{"formula": "Ag2CdHg3Al2S8", "sg": "#5", "xc": "HSE", "electron effective mass [electron masses]": 0.19}
{"formula": "RuRhZnSn", "sg": "F-43m", "case": "(110) surface, 8.7 Å film", "xc": "SOGGA", "remark": "doubtful: it includes the strain energy of another functional's geometry", "surface energy [J/m²]": 1.97}